Simulation summary

MgSe₈Zn₇ [F4̄3m], Bi_Mg, ordered alloy; r2SCAN (remark: this charge state isn't settled); bismuth Bader net charge at a total defect charge of +2 1.10 e
AlInP₂ [P4̄m2], Bi_In; r2SCAN; bismuth Bader net charge at a total defect charge of +2 0.80 e; bismuth Bader net charge at a total defect charge of +1 0.82 e; bismuth Bader net charge at a total defect charge of 0 0.84 e